With DFT-HSE06, we obtain for Mn6C2O (space group P-421m, no. 113) (remark: doubtful: it includes the strain energy of another functional's geometry) an energy relative to the P42/mnm ordering of -46.36 meV/atom.
Calculations on PdTa2O6 (space group Cmmm, no. 65) with WC (remark: doubtful: it includes the strain energy of another functional's geometry) yield an energy relative to the P42/mnm ordering of 38.85 meV/atom.